{"compound": "Cs2SnSe3", "space_group": "C2/m", "method": "r2SCAN meta-GGA", "net magnetic moment [μB/atom]": 0.0}
{"compound": "NaZr2S4", "space_group": "R-3m", "method": "r2SCAN+rVV10", "net magnetic moment [μB/atom]": 0.0}
{"compound": "K2CO3", "space_group": "P63/mmc", "method": "HSE06 hybrid DFT", "net magnetic moment [μB/atom]": 0.0}
{"compound": "TlTm2SCl5", "space_group": "P-1", "method": "DFT (PBE)", "remark": "4f moments left out", "net magnetic moment [μB/atom]": 0.0}
{"compound": "HgFe2S4", "space_group": "I-42m", "method": "r2SCAN meta-GGA", "net magnetic moment [μB/atom]": 0.0}
{"compound": "TlFe(SeO4)2", "space_group": "P-3", "method": "r2SCAN meta-GGA", "net magnetic moment [μB/atom]": 0.0}
{"compound": "KSnS2", "space_group": "R-3m", "method": "r2SCAN meta-GGA", "net magnetic moment [μB/atom]": 0.0}
{"compound": "monoclinic Ba2BiTaO6", "method": "HSE06 hybrid DFT", "net magnetic moment [μB/atom]": 0.0}